Calculated properties

- KNaSc<sub>2</sub>Te<sub>4</sub> (space group R-3m, #166): DD-r2SCANH with spin-orbit coupling calculated band gap 1.42 eV
- Pd<sub>3</sub>AuSn<sub>2</sub>Sb<sub>6</sub> (space group R-3, #148): r²SCAN magnetic moment 0.00 μB/atom
- Na<sub>2</sub>SrNiF<sub>6</sub> (space group Pc, #7), element: Na: r²SCAN mean binding energy of the Na 4.73 eV per atom, mean voltage for removing all the Na 4.73 V, swelling with the Na, against the emptied crystal 18.4 %, energy above rivals with all the Na removed 21 meV per atom, specific energy as a cathode for Na 827 Wh/kg
- TlSe-type In<sub>0.5</sub>Ga<sub>0.5</sub>Se: PBE volume 26.8 Å³/atom
- BaPtGe<sub>3</sub> (space group I4mm, #107): r²SCAN shear modulus 46 GPa, Young's modulus 116 GPa
- La<sub>2</sub>MgZn<sub>2</sub> (space group Cmmm, #65): r²SCAN formation energy -0.27 eV/atom
- TiNbFe4 (space group F-43m), element: Fe: r2SCAN, calibrated isomer shift of ⁵⁷Fe -0.25 mm/s
- Ta2Be2C3 (space group R-3m): r²SCAN formation energy -0.49 eV/atom
- LiNb<sub>2</sub>B<sub>6</sub>H<sub>2</sub> (space group Amm2, #38), non-spin-polarized: r²SCAN volume 9.3 Å³/atom
- LuHBr<sub>2</sub> (space group P2<sub>1</sub>/m, #11): r2SCAN+rVV10 magnetic moment 0.00 μB/atom
- CuMn<sub>4</sub>O<sub>8</sub> (space group Cm, #8): r²SCAN calculated band gap 0.37 eV
- Ruddlesden-Popper Sr2ZrO4 (space group I4/mmm): r²SCAN volume 15.5 Å³/atom
- BaMnO<sub>2</sub> (space group I-42d, #122): r2SCAN+rVV10 calculated band gap 1.76 eV
- NiCoMoO<sub>6</sub> (space group P312, #149): HSE06 band gap by HSE06 2.02 eV
- (PH<sub>4</sub>)(PO<sub>2</sub>F<sub>2</sub>) (space group Cmme, #67): r2SCAN+rVV10 magnetic moment 0.00 μB/atom
- K2NaScBi2 (space group Ibam): r2SCAN+rVV10 calculated band gap 1.10 eV
- Ni<sub>2</sub>PdCl<sub>6</sub> (space group P2<sub>1</sub>/m, #11): PBE volume 24.7 Å³/atom
- InVF6 (space group Imma): r2SCAN+U density 2.99 g/cm³, energy above competing phases 24 meV/atom
- ErRh2Si (space group #141), non-spin-polarized: PBE (remark: 4f levels left out) calculated band gap 0.00 eV
- Ag<sub>2</sub>PS<sub>3</sub> (space group P-31m, #162): r2SCAN+D4 formation energy -0.20 eV/atom
- Cs<sub>2</sub>WS<sub>4</sub> (space group Pmn2<sub>1</sub>, #31): HSE06 calculated least direct gap 3.21 eV
- CsRbThBr<sub>6</sub> (space group I-4, #82): HSE06 calculated least direct gap 5.41 eV
- Ni2CdB2 (space group Cmmm): r²SCAN density 8.14 g/cm³, energy above competing phases 110 meV/atom, cohesive energy 4.64 eV/atom, states at Fermi level 0.24 per eV per atom
- MnFe<sub>3</sub>B (space group Cmcm, #63): r²SCAN magnetic moment 0.02 μB/atom